Computed values

CsPbSnI5 (space group Fmmm), uniaxial strain ∥ [010]: +1%, transverse dimensions constant by PBE0@PBE => theoretical lowest direct bandgap 3.336 eV
In2AlGaAs4 (space group Pm), (010) in-plane biaxial strain of +2.25% by PBE => atomic volume 27.3 Å^3/atom